DFT results

tetragonal RuNiSi4 (P4/mmm) was studied in PBE, where its lattice constant a equals 3.887 Å, its lattice constant c equals 5.666 Å, its density equals 5.279 g/cm³, its mean distance to the nearest neighbour equals 2.376 Å and its shortest distance between two atoms equals 2.361 Å.
the orthorhombic GeTe (100) surface (Pnma) (t_film = 6.0 Å) was studied in PBE+SOC, where its ionization energy equals 4.09 eV.
Within PBE, a two-dimensional crystal of Al5InSe4S2 is found to have a calculated band gap of 1.98 eV.
Bi4O4IBr3 (Pm) was studied in LDA (remark: doubtful), where its hole mass (harmonic mean over directions) equals 1.048 m_e.